First-principles data

Within r2SCAN, Y₃ONS₂ (C2/m) (300 K) is found to have a lattice thermal conductivity of 7.7 W/(m K), an isotopically pure lattice thermal conductivity of 7.7 W/(m K), a lattice thermal conductivity in 100 nm grains of 4.7 W/(m K), a lattice thermal diffusivity of 4.2 mm²/s, an isochoric heat capacity of 1.82 MJ/(m³ K) and a heat capacity weighted anharmonic linewidth percent of frequency of 1.1.